According to Boltzmann equation in r2SCAN+rVV10, Al2VS4 (No. 164) (temperature: 300) (remark: without scattering by spins) has a direction-averaged lattice thermal conductivity κ_L at 300 K from dispersion-corrected r2SCAN of 22.7 W/(m K), a lowest directional κ_L at 300 K (r2SCAN, phonon BTE) of 3.53 W/(m K) and a max-to-min anisotropy ratio of the phonon thermal conductivity at 300 K from r²SCAN BTE calculations of 9.15. According to Boltzmann equation in r2SCAN+rVV10, Tl2MgSnTe4 (No. 121) (temperature: 300) has a direction-averaged lattice thermal conductivity κ_L at 300 K from dispersion-corrected r2SCAN of 0.37 W/(m K), a lowest directional κ_L at 300 K (r2SCAN, phonon BTE) of 0.27 W/(m K), a max-to-min anisotropy ratio of the phonon thermal conductivity at 300 K from r²SCAN BTE calculations of 2.16, a mean relative spectral width of the phonon modes at 300 K from Boltzmann transport theory at the r²SCAN level of 7.36 % and a ratio of coherence conductivity κ_c to total lattice thermal conductivity κ_L at 300 K (BTE with the r2SCAN functional) of 19.43 %. According to Boltzmann equation in r2SCAN+rVV10, chalcopyrite magnesium silicon phosphide (temperature: 300) has a direction-averaged lattice thermal conductivity κ_L at 300 K from dispersion-corrected r2SCAN of 25.5 W/(m K), a lowest directional κ_L at 300 K (r2SCAN, phonon BTE) of 24.82 W/(m K), a max-to-min anisotropy ratio of the phonon thermal conductivity at 300 K from r²SCAN BTE calculations of 1.04, a mean relative spectral width of the phonon modes at 300 K from Boltzmann transport theory at the r²SCAN level of 0.59 % and a ratio of coherence conductivity κ_c to total lattice thermal conductivity κ_L at 300 K (BTE with the r2SCAN functional) of 0.97 %. At the Boltzmann equation in r2SCAN+rVV10 level, Al2SiTe (No. 122) (temperature: 300) shows a direction-averaged lattice thermal conductivity κ_L at 300 K from dispersion-corrected r2SCAN of 16.1 W/(m K), a lowest directional κ_L at 300 K (r2SCAN, phonon BTE) of 14.94 W/(m K), a max-to-min anisotropy ratio of the phonon thermal conductivity at 300 K from r²SCAN BTE calculations of 1.11, a mean relative spectral width of the phonon modes at 300 K from Boltzmann transport theory at the r²SCAN level of 0.68 % and a ratio of coherence conductivity κ_c to total lattice thermal conductivity κ_L at 300 K (BTE with the r2SCAN functional) of 0.68 %.